Simulation summary

silver bismuth diselenide (space group R3m, #160) | PET-MAD-S 1.6 (machine-learned potential) | formation energy -0.17 eV atom⁻¹; vs experiment: AgBiSe2 (P-3m1): formation enthalpy -94.1 kJ/mol, or -0.244 eV/atom (298 K, EMF)
Mo2STe3 (space group P-6m2), P3m1 order with 12% unlike pairs | DFT-LDA | formation energy -0.43 eV atom⁻¹
MoReS2Te2 (space group P-6m2) | PET-OMat-S (machine-learned potential) (remark: doubtful: it includes the strain energy of another functional's geometry) | formation energy -0.23 eV atom⁻¹
BaPtIrGe2 (space group I-4m2) | DFT-LDA (remark: doubtful: it includes the strain energy of another functional's geometry) | formation energy -0.62 eV atom⁻¹
Hg₂P₄SiSn (space group Aem2, #39) | DFT (PBEsol) | formation energy -0.02 eV atom⁻¹
Pb₂S₄SeZn₃ (space group I4̄m2, #119) | SevenNet-l3i5+D3(BJ) (machine-learned potential) | formation energy -0.61 eV atom⁻¹
PbSc₄Te₃ (space group Pm3̄m, #221) | HSE06 hybrid DFT (remark: doubtful: it includes the strain energy of another functional's geometry) | formation energy -1.10 eV atom⁻¹
MoPt₃ (space group Pmmm, #47) | r²SCAN+SOC | formation energy -0.25 eV atom⁻¹
cesium tetrafluoroantimonate (space group C2, #5) | HSE06 hybrid DFT | formation energy -2.62 eV atom⁻¹
BiCdGaSe (space group R3m, #160) | DFT (PBEsol) | formation energy -0.24 eV atom⁻¹
C₂MoZr₂ (space group P4/mbm, #127) | r2SCAN meta-GGA | formation energy -0.46 eV atom⁻¹
Cu₃Ga₃Se₈Si (space group P4̄, #81) | HSE06 hybrid DFT | formation energy -0.61 eV atom⁻¹
Al₅Co₄Ti (space group P4/mmm, #123) | OFR2 | formation energy -0.57 eV atom⁻¹
Cd₇S₂Se₂Te₃ (space group R3̄m, #166) | mBEEF (remark: doubtful: it includes the strain energy of another functional's geometry) | formation energy -0.40 eV atom⁻¹
BaCuZn₂ (space group Cmcm, #63) | rSCAN | formation energy -0.17 eV atom⁻¹
Ca3HfTiO7 (space group I4mm) | DFT (PBEsol) | formation energy -3.23 eV atom⁻¹
IrNiAg2Al6 (space group Amm2) | PET-OMat-S (machine-learned potential) | formation energy -0.28 eV atom⁻¹
CdCu₂SiTe₄ (space group Aem2, #39) | PET-OMat-S+D3(BJ) (machine-learned potential) | formation energy -0.08 eV atom⁻¹
Ag₂Ga₂SSe₃ (space group P1, #1), P1 order with 58% unlike pairs | DFT (PBEsol) | formation energy -0.37 eV atom⁻¹
Mg₄SSe₂Te (space group Aem2, #39) | BLYP | formation energy -1.38 eV atom⁻¹
CsF₃Yb (space group Pm3̄m, #221) | r2SCAN meta-GGA (remark: doubtful: two programs disagree under PBEsol) | formation energy -4.01 eV atom⁻¹
ScAgLi2 (space group Fm-3m) | HSE06 hybrid DFT (remark: doubtful: it includes the strain energy of another functional's geometry) | formation energy 0.07 eV atom⁻¹
Co₃Ge₄Ni₄Ru (space group P3m1, #156) | PET-OMat-S (machine-learned potential) | formation energy -0.14 eV atom⁻¹
Ag₇Pb (space group Fm3̄m, #225) | PET-OMat-S (machine-learned potential) | formation energy 0.05 eV atom⁻¹
silver indium ditelluride (space group Amm2, #38) | r2SCAN meta-GGA | formation energy -0.31 eV atom⁻¹; vs experiment: AgInTe2 (I-42d): formation enthalpy -123 kJ/mol
ordered AlP₀.₅As₀.₅ (space group R3m, #160) | PET-OMAD-S (machine-learned potential) | formation energy -0.49 eV atom⁻¹
AsLa₄Se₃ (space group R3̄m, #166) | r2SCAN meta-GGA | formation energy -2.19 eV atom⁻¹
AuPt (space group Cmmm, #65) | DFT-LDA (remark: doubtful: it includes the strain energy of another functional's geometry) | formation energy 0.05 eV atom⁻¹
Ag₃Ba₂Sn₃SrY₃ (space group Imm2, #44) | BLYP (remark: doubtful: it includes the strain energy of another functional's geometry) | formation energy -0.46 eV atom⁻¹
GaGeZn₂ (space group Pmma, #51) | HSE06 hybrid DFT (remark: doubtful: it includes the strain energy of another functional's geometry) | formation energy 0.16 eV atom⁻¹
Sc2FeAl4Ga2 (space group I4/mmm) | revTPSS | formation energy -0.45 eV atom⁻¹
Pb2Zn4SSe5 (space group Cm) | DFT (PBEsol) | formation energy -0.53 eV atom⁻¹